First-principles data

## Mg5YCa2 (#139)
r²SCAN results
unscreened free-carrier plasma energy ħω_p: 4.05 eV
unscreened plasma energy (minimum over polarisation directions): 3.91 eV
position of the lowest plasmon resonance: 10.40 eV
localized surface plasmon resonance quality factor −ε1/ε2 at 633 nm: 0.67
opaque-surface solar absorptance α_sol: 34 %
T_lum (film thickness 10 nm): 33 %

## ZnAu2 (#139)
r²SCAN results
unscreened free-carrier plasma energy ħω_p: 8.71 eV
localized surface plasmon resonance quality factor −ε1/ε2 at 633 nm: 2.5
opaque-surface solar absorptance α_sol: 16 %
T_lum (film thickness 10 nm): 40 %
width of the hyperbolic region: 0.00 eV
interband ε2 averaged over 800–2500 nm: 28

## Zr3CN2 (Immm)
r²SCAN results
unscreened free-carrier plasma energy ħω_p: 6.80 eV
unscreened plasma energy (minimum over polarisation directions): 5.92 eV
position of the lowest plasmon resonance: 15.55 eV
localized surface plasmon resonance quality factor −ε1/ε2 at 633 nm: 2.4
opaque-surface solar absorptance α_sol: 31 %
T_lum (film thickness 10 nm): 75 %

## Rh4CaO8 (#166)
r²SCAN results
unscreened free-carrier plasma energy ħω_p: 1.49 eV
unscreened plasma energy (minimum over polarisation directions): 0.21 eV
position of the lowest plasmon resonance: 8.59 eV
opaque-surface solar absorptance α_sol: 78 %
T_lum (film thickness 10 nm): 84 %
width of the hyperbolic region: 0.36 eV